Computed values

a free-standing (001) film of 6 cation layers cut from polar orthorhombic (Pca21) HfO2, polar axis c, 1×2 cell, with 2 × (OH⁻ added on the positive face and H⁺ added on the negative face), doped with 1 Y for Hf and 1 interstitial H per 52 Å² cell, dopants in the outermost cation layer at the polarization's positive face by PBEsol on r²SCAN+rVV10 geometries (remark: not checked against measurements; sensitive to the arrangement of H) => Δ[E_vac(+P face) − E_vac(−P face)] on doping -0.56 eV
slab model of the orthorhombic Pca21 Hf0.5Zr0.5O2 (001) surface (free-standing, 6 cation layers), polar axis c, Hf and Zr in alternate planes, 1×2 cell, with 2 × (OH⁻ added on the positive face and H⁺ added on the negative face), doped with 2 La for Hf and 1 O vacancy per 53 Å² cell, dopants in the outermost cation layer at the polarization's negative face by r²SCAN on r²SCAN+rVV10 geometries (remark: not checked against measurements; sensitive to the arrangement of H) => Δ[E_vac(+P face) − E_vac(−P face)] on doping 0.34 eV
a free-standing (001) film of 6 cation layers cut from polar orthorhombic (Pca21) ZrO2, polar axis c, 1×2 cell, with 2 × (OH⁻ added on the positive face and H⁺ added on the negative face), doped with 1 Si for Zr per 53 Å² cell, dopants in the outermost cation layer at the polarization's positive face by r²SCAN on r²SCAN+rVV10 geometries (remark: not checked against measurements; sensitive to the arrangement of H) => Δ[E_vac(+P face) − E_vac(−P face)] on doping -0.04 eV
slab model of the orthorhombic Pca21 HfO2 (001) surface (free-standing, 6 cation layers), polar axis c, 1×2 cell, with 2 × (OH⁻ added on the positive face and H⁺ added on the negative face), doped with 1 La for Hf and 1 interstitial H per 52 Å² cell, dopants in the outermost cation layer at the polarization's positive face by r²SCAN+rVV10 (remark: not checked against measurements; includes a lasting rearrangement of the host; sensitive to the arrangement of H) => Δ[E_vac(+P face) − E_vac(−P face)] on doping -0.39 eV
slab model of the orthorhombic Pca21 Hf0.5Zr0.5O2 (001) surface (free-standing, 6 cation layers), polar axis c, Hf and Zr in alternate planes, 1×2 cell, with 2 × (OH⁻ added on the positive face and H⁺ added on the negative face), doped with 1 Si for Hf per 53 Å² cell, dopants in the outermost cation layer at the polarization's positive face by PBEsol on r²SCAN+rVV10 geometries (remark: not checked against measurements; sensitive to the arrangement of H) => Δ[E_vac(+P face) − E_vac(−P face)] on doping -0.14 eV
a free-standing (001) film of 6 cation layers cut from polar orthorhombic (Pca21) Hf0.5Zr0.5O2, polar axis c, Hf and Zr in alternate planes, 1×2 cell, with 2 × (OH⁻ added on the positive face and H⁺ added on the negative face), doped with 2 Y for Hf and 1 O vacancy per 53 Å² cell, dopants in the outermost cation layer at the polarization's positive face by LDA on r²SCAN+rVV10 geometries (remark: not checked against measurements; includes a lasting rearrangement of the host; sensitive to the arrangement of H) => Δ[E_vac(+P face) − E_vac(−P face)] on doping 0.07 eV
a free-standing (001) film of 6 cation layers cut from polar orthorhombic (Pca21) Hf0.5Zr0.5O2, polar axis c, Hf and Zr in alternate planes, 1×2 cell, with 2 × (OH⁻ added on the positive face and H⁺ added on the negative face), doped with 2 N for O and 1 O vacancy per 53 Å² cell, dopants in the outermost cation layer at the polarization's positive face by r²SCAN on r²SCAN+rVV10 geometries (remark: not checked against measurements; includes a lasting rearrangement of the host; sensitive to the arrangement of H) => Δ[E_vac(+P face) − E_vac(−P face)] on doping 0.36 eV